DFT results

Task: estimate the r²SCAN+U result for orthorhombic Cr2GeTeO8 [Cmmm, no. 65].
Answer: bulk modulus 228 GPa

Q: What does HSE give for tetragonal Sr2Ag2NiO2Se2 [I4/mmm, no. 139]?
A: The computed band gap is 1.71 eV.

Q: What does r²SCAN give for rhombohedral Sc2PS [R-3m, no. 166]?
A: The energy of formation is -1.97 eV/atom.

Q: What does r²SCAN+rVV10 give for tetragonal SnGeO4 [I41md, no. 109]?
A: The bulk modulus is 225 GPa.

Task: estimate the r²SCAN result for monoclinic Ni5O4(AsO4)2 [C2/m, no. 12].
Answer: volume 10.5 Å³/atom

Task: estimate the r²SCAN result for the (0001) surface of Co3Sn2S2 [R-3m].
Answer: surface energy 0.64 J/m2

Task: estimate the r²SCAN+U result for Fe7O4(PO4)4 [P-1].
Answer: net moment 0.13 μB/atom

Q: What does r²SCAN give for tetragonal YNiCuSi2 [I-4m2, no. 119]?
A: The energy of formation is -0.75 eV/atom.

Task: estimate the r²SCAN+U result for double perovskite Ba2NiMoO6 [Fm-3m] (temperature: 300).
Answer: share of the heat-carrying phonons' scattering that is by four-phonon collisions at 300 K by the Boltzmann equation in r2SCAN+U 7.3 % and free path beyond which half of the heat is carried at 300 K by the Boltzmann equation in r2SCAN+U 31.8 nm

Q: What does Boltzmann equation in r²SCAN+rVV10 give for tetragonal CuIn2PSe2 [I-4m2, no. 119]?
A: The share of the lattice thermal conductivity that is tunnelling between modes at 300 K by the Boltzmann equation in r2SCAN is 0.95 %, the ratio of the best direction's lattice thermal conductivity to the worst's at 300 K by the Boltzmann equation in r2SCAN is 1.35, the lattice thermal conductivity in its worst direction at 300 K by the Boltzmann equation in r2SCAN is 7.69 W/(m K), the mean width of the phonons, as a share of their frequency, at 300 K by the Boltzmann equation in r2SCAN is 2.78 % and the mean lattice thermal conductivity in r2SCAN with dispersion forces at 300 K is 9.46 W/(m K).

Task: estimate the r²SCAN+U result for Mg2MnTiO5 [Ima2].
Answer: volume 11.4 Å³/atom

Q: What does HSE give for orthorhombic perovskite erbium aluminate (remark: 4f levels left out)?
A: The computed band gap is 7.76 eV.

Q: What does r²SCAN give for monoclinic Fe3Se4S2 [Pm, no. 6]?
A: The lattice thermal conductivity along a at 300 K by the Boltzmann equation in r2SCAN is 15.06 W/(m K), the lattice thermal conductivity along b at 300 K by the Boltzmann equation in r2SCAN is 24.70 W/(m K), the lattice thermal conductivity along c at 300 K by the Boltzmann equation in r2SCAN is 13.52 W/(m K), the free path beyond which half of the heat is carried at 300 K by the Boltzmann equation in r2SCAN is 56.5 nm, the mean lattice thermal conductivity with one isotope of each element at 300 K by the Boltzmann equation in r2SCAN is 19.45 W/(m K) and the share of the heat-carrying phonons' scattering that is by four-phonon collisions in r2SCAN at 300 K is 2.98 %.

Task: estimate the r²SCAN result for tetragonal VBO4 [I-4, no. 82].
Answer: energy of formation -2.49 eV/atom

Task: estimate the Boltzmann equation in r²SCAN+rVV10 result for tetragonal Cd5TeS4 [I-4, no. 82] (temperature: 300).
Answer: mean lattice thermal conductivity at 300 K by the Boltzmann equation in r2SCAN 4.86 W/(m K), lattice thermal conductivity in r2SCAN with dispersion forces at 300 K in the worst direction 4.26 W/(m K), ratio of the lattice thermal conductivity in r2SCAN with dispersion forces at 300 K in the best direction to that in the worst 1.21, mean width of the phonons, as a share of their frequency, in r2SCAN with dispersion forces at 300 K 1.5 % and share of the lattice thermal conductivity that is tunnelling between modes at 300 K by the Boltzmann equation in r2SCAN 2.19 %

Task: estimate the r²SCANh result for monoclinic Ca2LaTaO6 [Pc, no. 7].
Answer: computed band gap 5.51 eV

Task: estimate the r²SCAN result for orthorhombic CdAlAsSe [Pca21, no. 29].
Answer: electronic permittivity 7.27, lowest optical vibration at Γ 45 cm⁻¹, highest vibration at Γ, with the longitudinal shift 384 cm⁻¹ and mean frequency of the polar vibrations 165 cm⁻¹

Q: What does r²SCAN+rVV10 give for Cu2BeGeTe4 [I-4]?
A: The density is 5.92 g/cm³, the energy above competing phases is 10 meV/atom and the cohesive energy is 3.47 eV/atom.

Q: What does r²SCAN give for Zr2PS2 [R-3m]?
A: The phonon-limited resistivity at 300 K along the best direction in r2SCAN is 71.43 μΩ cm.

Task: estimate the r²SCAN+rVV10 result for cubic Ca3SnTe4 [Pm-3m, no. 221].
Answer: density 4.87 g/cm³ and cohesive energy 4.03 eV/atom

Task: estimate the r²SCAN result for orthorhombic Ba3Ag3Au2 (021) [Cmcm, no. 63].
Answer: surface energy 0.55 J/m2

Q: What does r²SCAN+rVV10 give for tetragonal HgBeTe2 [I-42d, no. 122]?
A: The energy of formation is -0.30 eV/atom.

Task: estimate the r²SCAN+U result for Cu2CoB2O6 [P21/c].
Answer: net moment 0.00 μB/atom

In experiments on Na2U2O7 (clarkeite, R-3m), the density is 6.39 g/cm³.
Task: estimate the r²SCAN result for Na2U2O7 [C2/m].
Answer: density 6.57 g/cm³, energy above competing phases -43 meV/atom and cohesive energy 6.02 eV/atom